{"compound": "hydroxylated (001) surface of monoclinic HfO2 with 7.6 bridging OH groups per nm²", "system": "Cl atom (bonded to B, and to Hf of the surface) of intact adsorbed BCl3, coverage 0.95 per nm²", "method": "PBEsol ΔSCF on r²SCAN+rVV10 geometries", "remark": "not checked against measurements", "core-level Cl 2p3/2 binding-energy shift (relative to Cl bonded to B in gaseous BCl3) [eV]": -2.48}